Computed values

compound  space group  theory  remark  result
IrIn5  I4/mcm  r²SCAN  -  bulk elastic modulus 78 GPa
Zr4BN2  C2/m  r²SCAN  -  crystal density 6.47 g/cm^3; energy relative to competing phases 62 meV/atom; cohesive energy per atom 6.83 eV/atom; density of states at the Fermi level 0.34 per eV per atom
HgGeSe  Cmme  r²SCAN+rVV10  -  red-green coordinate a* minus yellow-blue coordinate b* 1.5
Y4C5  Pbam  r²SCAN, from the optical spectrum  -  intraband plasma energy ħω_p 3.30 eV
Li5TaO5  C2/m  Meep, on r²SCAN with the gap of HSE06  -  metalens zone efficiency at 365 nm 44.8 %
Ga2GeSe  I-42d  Boltzmann equation in r²SCAN+rVV10  -  fractional contribution of intermode tunnelling to κph at T = 300 K from the phonon Boltzmann equation in r2SCAN 1.77 %; max-to-min anisotropy ratio of the phonon thermal conductivity at 300 K from r²SCAN BTE calculations 1.05; smallest eigenvalue of the κL tensor at 300 K (r2SCAN-BTE) 10.23 W/(m·K); mean phonon Γ/ω at 300 K (r2SCAN BTE) 1.10 %; r²SCAN+rVV10 κl,avg at T = 300 K 10.58 W/(m·K)
MnSn2O6  Pbcn  r²SCAN  the magnetic order is undecided  net spin moment 0.33 μB/atom
SrRuB  P4/nmm  isotropic Eliashberg theory in r²SCAN  -  isotropic Eliashberg Tc 0.0 K